DFT results

Q: What does r2SCAN give for Ga2Al3S8 (#12)?
A: The cell volume per atom is 18.7 Å^3/atom.

Task: estimate the PBEsol+DMFT result for FeIr2Rh2 (#8) (remark: not the ground state).
Answer: max. long-lived d moment (PM state) 2.130 μ_B and largest instantaneous d-shell magnetic moment 2.577 μ_B

Q: What does BLYP give for TaTi2 (#65)?
A: The mean density of states in a window of roughly ±0.2 eV centred on E_F is 2.034 states/eV per atom.

Task: estimate the r2SCAN+SOC result for Y2GeC (R-3m) (on the lattice of Y2SnC).
Answer: mean density of states in a window of roughly ±0.2 eV centred on E_F 0.236 states/eV per atom and avg. Fermi velocity v_F 7.138 10⁵ m/s